Task: estimate the HISS result for the point defect Vac_Cu⁰ (8-fold site) in LaCu6Si2 (P4/mmm) (calculated in a cell of 36 atoms).
Answer: density of states within about 0.4 eV of the Fermi level 0.281 states/eV per atom